DFT results

hydroxylated α-cristobalite SiO2(101) (single silanols, 4.9 OH/nm²), band of the O-H stretch of OH bonded to Si (one mode per cell) at the reacting site before the step Hf-O-H* + TiCl4 → Hf-O-TiCl3* + HCl (earlier: HfCl4 binds at O-H and loses Cl as HCl, then H2O replaces the grafted group's Cl with OH, releasing HCl (three times)), 1.6 nm² cell by PBEsol (remark: such values missed their lab check in r2SCAN+rVV10) => harmonic wavenumber 3670 cm-1